Simulation summary

Q: What does binary-encounter-Bethe (BEB) theory on G0W0 levels//ωB97X-D3(BJ) give for gaseous Co(O2CH)2 (name: bis(formato)cobalt) (remark: not checked against measurements)?
A: The maximum total EI cross section is 13.1 Å² and the electron energy at the ionization cross section maximum is 102 eV.

Q: What does binary-encounter-Bethe (BEB) theory on G0W0 levels//ωB97X-D3(BJ) give for gaseous Ta(NtBu)(NMe2) (name: (tert-butylimido)(dimethylamido)tantalum) (remark: not checked against measurements)?
A: The maximum total EI cross section is 29.5 Å² and the electron energy at the ionization cross section maximum is 68 eV.